Calculated properties

When an orthorhombic NiFe5(010) slab in Cmmm (5.9 Å thin film) is calculated with GGA-PBEsol, the theoretical E_gap is 0.00 eV.
When a (001)-oriented slab of AgCa (thickness of about 14 Å, with substitution of the outermost Ag by Au) is calculated with PBEsol+D3(BJ), the theoretical E_gap is 0.00 eV.